We ran r²SCAN on intermetallic ScPd8Bi2 (C2/m, No. 12) and found that its nearest neighbours (Pd–Bi) is 2.72 Å, its nearest neighbours (Pd–Pd) is 2.74 Å and its nearest neighbours (Sc–Pd) is 2.78 Å.